First-principles data

Task: estimate the HSE result for the (Be_Ga–Sn_Ga) defect complex in beta-Ga₂O₃ [C2/m, #12] (charge +1, spin 1/2, on the Ga site with 4 O at a mean 1.84 Å and the Ga site with 6 O at a mean 2.00 Å, about Cs symmetry, nucleus: Ga with 6 O at 1.92 to 2.10 Å, 2.1 Å from the atom with the most spin, mean of 2 alike) (remark: the isotropic part lacks core polarization).
Answer: A_iso(⁶⁹Ga) -48.1 MHz and Ga-69 dipolar hyperfine constant A_dip (A∥ = A_iso + 2A_dip) -0.84 MHz

Q: What does DD-PBE0 on HSE06 geometries give for the (Ga_As–V_As) defect complex in zinc-blende GaAs [F4̄3m, #216] (charge 0, spin 1/2, about C1 symmetry, nucleus: Ga with 1 Ga at 2.41 Å and 3 As at 2.45 to 2.50 Å, 2.41 Å from the atom with the most spin) (remark: rough, as it's sensitive to the k-mesh; the isotropic part lacks core polarization)?
A: The A_iso(⁶⁹Ga) is 40.2 MHz and the Ga-69 dipolar hyperfine constant A_dip (A∥ = A_iso + 2A_dip) is 4.54 MHz.